DFT results

formula	symmetry	method	result
potassium metagallate (KGaO2)	R-3m	DFT-r2SCAN	hole effective mass in the heaviest direction 4.07 m₀; DOS effective mass md* for holes 14.73 m₀; splitting between the top two valence bands at the VBM 0.30 eV; smallest separation ΔE_min to the next band for near-edge hole states 0.04 eV
reidite (zirconium orthosilicate)	I4_1/a	DFT-r2SCAN	hole effective mass in the heaviest direction 7.85 m₀; splitting between the top two valence bands at the VBM 0.00 eV; smallest splitting between the lowest and next conduction bands near the conduction band minimum 0.00 eV; smallest separation ΔE_min to the next band for near-edge hole states 0.00 eV
scheelite zirconium orthogermanate	-	DFT-r2SCAN	hole effective mass in the heaviest direction 25.4 m₀; splitting between the top two valence bands at the VBM 0.00 eV; smallest splitting between the lowest and next conduction bands near the conduction band minimum 0.35 eV; smallest separation ΔE_min to the next band for near-edge hole states 0.00 eV
cubic perovskite rubidium lead triiodide	-	r2SCAN+rVV10	hole effective mass in the heaviest direction 0.15 m₀; splitting between the top two valence bands at the VBM 1.11 eV; smallest splitting between the lowest and next conduction bands near the conduction band minimum 0.00 eV; smallest separation ΔE_min to the next band for near-edge hole states 1.01 eV